DFT results

Within r²SCAN, Mg2GaSbN4 in Pm is found to have a volume of 12.9 Å³/atom.